Simulation summary

CdC₂O₂N₂H₆I₂ (space group P1̄) by r²SCAN+rVV10 -> bulk over shear modulus 2.98, longitudinal sound speed 2.63 km/s, transverse sound speed 1.27 km/s, mean sound speed 1.42 km/s, Debye temperature 172 K, minimum lattice thermal conductivity 0.47 W/(m K)
Rh₃RuLa₂Ge₄ (space group P4̄m2) by r2SCAN (remark: metallic, and in good metals electrons carry most of the heat) -> bulk over shear modulus 1.74, longitudinal sound speed 5.08 km/s, transverse sound speed 2.90 km/s, mean sound speed 3.22 km/s, Debye temperature 361 K, minimum lattice thermal conductivity 0.86 W/(m K)
W₂MgBa₃O₉ (space group C2) by r²SCAN+U -> bulk over shear modulus 1.82, longitudinal sound speed 5.61 km/s, transverse sound speed 3.16 km/s, mean sound speed 3.51 km/s, Debye temperature 439 K, minimum lattice thermal conductivity 1.2 W/(m K)
GdB2C2 (space group P4/mbm) by r2SCAN (remark: metallic, and in good metals electrons carry most of the heat) -> bulk over shear modulus 1.38, longitudinal sound speed 7.42 km/s, transverse sound speed 4.50 km/s, mean sound speed 4.98 km/s, Debye temperature 677 K, minimum lattice thermal conductivity 1.9 W/(m K)